{"formula": "BaNbV2O8", "sg": "No. 164", "xc": "r²SCAN+U", "Ba 5d partial density of states at the Fermi level per eV per Ba atom": 0.015, "Nb 4d partial density of states at the Fermi level per eV per Nb atom": 0.56, "V 3d partial density of states at the Fermi level per eV per V atom": 0.45, "O 2p partial density of states at the Fermi level per eV per O atom": 0.039}
{"formula": "V4W3Ru2", "sg": "No. 164", "xc": "r2SCAN", "V 3d partial density of states at the Fermi level per eV per V atom": 0.72, "W 5d partial density of states at the Fermi level per eV per W atom": 0.34, "Ru 4d partial density of states at the Fermi level per eV per Ru atom": 0.43}
{"formula": "PbY2O2", "sg": "No. 139", "xc": "r2SCAN", "Pb 6s partial density of states at the Fermi level per eV per Pb atom": 0.040, "Pb 6p partial density of states at the Fermi level per eV per Pb atom": 0.73, "Y 4d partial density of states at the Fermi level per eV per Y atom": 0.15, "O 2p partial density of states at the Fermi level per eV per O atom": 0.033}
{"formula": "La4SnAs2Te", "sg": "No. 10", "xc": "r²SCAN+rVV10", "La 5d partial density of states at the Fermi level per eV per La atom": 0.24, "La 4f partial density of states at the Fermi level per eV per La atom": 0.036, "Sn 5s partial density of states at the Fermi level per eV per Sn atom": 0.001, "Sn 5p partial density of states at the Fermi level per eV per Sn atom": 0.51, "As 4s partial density of states at the Fermi level per eV per As atom": 0.001, "As 4p partial density of states at the Fermi level per eV per As atom": 0.059}
{"formula": "Sr2MgPt3Sb4", "sg": "No. 115", "xc": "r2SCAN", "Sr 4d partial density of states at the Fermi level per eV per Sr atom": 0.16, "Pt 5d partial density of states at the Fermi level per eV per Pt atom": 0.24, "Sb 5s partial density of states at the Fermi level per eV per Sb atom": 0.029, "Sb 5p partial density of states at the Fermi level per eV per Sb atom": 0.29}
{"formula": "Cu9Al4", "sg": "P-43m", "xc": "r2SCAN", "Cu 3d partial density of states at the Fermi level per eV per Cu atom": 0.076, "Al 3p partial density of states at the Fermi level per eV per Al atom": 0.30}
{"formula": "Nb2Co3Ir", "sg": "No. 194", "xc": "r2SCAN", "Nb 4d partial density of states at the Fermi level per eV per Nb atom": 1.47, "Co 3d partial density of states at the Fermi level per eV per Co atom": 1.04, "Ir 5d partial density of states at the Fermi level per eV per Ir atom": 0.54}
{"formula": "YGaSn2", "sg": "I4/mmm", "xc": "r2SCAN", "Y 4d partial density of states at the Fermi level per eV per Y atom": 0.36, "Ga 4s partial density of states at the Fermi level per eV per Ga atom": 0.040, "Ga 4p partial density of states at the Fermi level per eV per Ga atom": 0.22, "Sn 5s partial density of states at the Fermi level per eV per Sn atom": 0.070, "Sn 5p partial density of states at the Fermi level per eV per Sn atom": 0.20}
{"formula": "ScMg2Zn6", "sg": "No. 191", "xc": "r2SCAN", "Sc 3d partial density of states at the Fermi level per eV per Sc atom": 1.55, "Zn 3d partial density of states at the Fermi level per eV per Zn atom": 0.011}
{"formula": "La4Ir2Te", "sg": "No. 166", "xc": "r²SCAN+rVV10", "La 5d partial density of states at the Fermi level per eV per La atom": 0.43, "La 4f partial density of states at the Fermi level per eV per La atom": 0.037, "Ir 5d partial density of states at the Fermi level per eV per Ir atom": 0.058, "Te 5s partial density of states at the Fermi level per eV per Te atom": 0.010, "Te 5p partial density of states at the Fermi level per eV per Te atom": 0.033}
{"formula": "Sc3CNS", "sg": "P-3m1", "xc": "r2SCAN", "Sc 3d partial density of states at the Fermi level per eV per Sc atom": 0.27, "C 2p partial density of states at the Fermi level per eV per C atom": 0.69, "N 2p partial density of states at the Fermi level per eV per N atom": 0.022, "S 3p partial density of states at the Fermi level per eV per S atom": 0.050}
{"formula": "Zr2Cu2Ga3", "sg": "No. 63", "xc": "r2SCAN", "Zr 4d partial density of states at the Fermi level per eV per Zr atom": 0.46, "Cu 3d partial density of states at the Fermi level per eV per Cu atom": 0.095, "Ga 4s partial density of states at the Fermi level per eV per Ga atom": 0.013, "Ga 4p partial density of states at the Fermi level per eV per Ga atom": 0.16}
{"formula": "Ti2MnIr2CuGa2", "sg": "No. 115", "xc": "r2SCAN", "Ti 3d partial density of states at the Fermi level per eV per Ti atom": 0.47, "Mn 3d partial density of states at the Fermi level per eV per Mn atom": 0.45, "Ir 5d partial density of states at the Fermi level per eV per Ir atom": 0.18, "Cu 3d partial density of states at the Fermi level per eV per Cu atom": 0.11, "Ga 4s partial density of states at the Fermi level per eV per Ga atom": 0.013, "Ga 4p partial density of states at the Fermi level per eV per Ga atom": 0.14}
{"formula": "Sr2ZnIn3", "sg": "No. 25", "xc": "r2SCAN", "Sr 4d partial density of states at the Fermi level per eV per Sr atom": 0.43, "Zn 3d partial density of states at the Fermi level per eV per Zn atom": 0.006, "In 5s partial density of states at the Fermi level per eV per In atom": 0.016, "In 5p partial density of states at the Fermi level per eV per In atom": 0.38}
{"formula": "Ni2Pt8Ge", "sg": "C2/m", "xc": "r2SCAN", "Ni 3d partial density of states at the Fermi level per eV per Ni atom": 0.75, "Pt 5d partial density of states at the Fermi level per eV per Pt atom": 0.72, "Ge 4s partial density of states at the Fermi level per eV per Ge atom": 0.072, "Ge 4p partial density of states at the Fermi level per eV per Ge atom": 0.22}
{"formula": "BaAg3Sb2", "sg": "No. 164", "xc": "r²SCAN+rVV10", "Ba 5d partial density of states at the Fermi level per eV per Ba atom": 0.43, "Ag 4d partial density of states at the Fermi level per eV per Ag atom": 0.14, "Sb 5s partial density of states at the Fermi level per eV per Sb atom": 0.016, "Sb 5p partial density of states at the Fermi level per eV per Sb atom": 1.02}
{"formula": "Zr2CSe", "sg": "No. 160", "xc": "r2SCAN", "Zr 4d partial density of states at the Fermi level per eV per Zr atom": 0.19, "C 2p partial density of states at the Fermi level per eV per C atom": 0.024, "Se 4p partial density of states at the Fermi level per eV per Se atom": 0.016}
{"formula": "Y2CrC2", "sg": "C2/m", "xc": "r2SCAN", "Y 4d partial density of states at the Fermi level per eV per Y atom": 0.56, "Cr 3d partial density of states at the Fermi level per eV per Cr atom": 0.66, "C 2p partial density of states at the Fermi level per eV per C atom": 0.11}
{"formula": "Hf6Ru7Ga16", "sg": "No. 225", "xc": "r2SCAN", "Hf 5d partial density of states at the Fermi level per eV per Hf atom": 0.77, "Ru 4d partial density of states at the Fermi level per eV per Ru atom": 0.60, "Ga 4s partial density of states at the Fermi level per eV per Ga atom": 0.047, "Ga 4p partial density of states at the Fermi level per eV per Ga atom": 0.17}
{"formula": "ScCuAl", "sg": "Imma", "xc": "r2SCAN", "Sc 3d partial density of states at the Fermi level per eV per Sc atom": 1.38, "Cu 3d partial density of states at the Fermi level per eV per Cu atom": 0.14, "Al 3p partial density of states at the Fermi level per eV per Al atom": 0.38}
{"formula": "ZrNb2Si2", "sg": "No. 127", "xc": "r2SCAN", "Zr 4d partial density of states at the Fermi level per eV per Zr atom": 0.36, "Nb 4d partial density of states at the Fermi level per eV per Nb atom": 0.37, "Si 3p partial density of states at the Fermi level per eV per Si atom": 0.046}
{"formula": "PuNi3-type YIr3", "xc": "r2SCAN", "Y 4d partial density of states at the Fermi level per eV per Y atom": 0.36, "Ir 5d partial density of states at the Fermi level per eV per Ir atom": 0.99}
{"formula": "CoNi", "sg": "No. 59", "xc": "r2SCAN", "Co 3d partial density of states at the Fermi level per eV per Co atom": 0.70, "Ni 3d partial density of states at the Fermi level per eV per Ni atom": 0.90}
{"formula": "Pt6Cu5In", "sg": "P2/m", "xc": "r2SCAN", "Pt 5d partial density of states at the Fermi level per eV per Pt atom": 0.40, "Cu 3d partial density of states at the Fermi level per eV per Cu atom": 0.24, "In 5s partial density of states at the Fermi level per eV per In atom": 0.089, "In 5p partial density of states at the Fermi level per eV per In atom": 0.20}